Computed values

r2SCAN gives the (112̄0) facet of WB₂ (space group #166) a work function of 4.60 eV. r2SCAN gives the (0001) facet of HfSi₂P₄ (space group #166) a work function of 5.23 eV.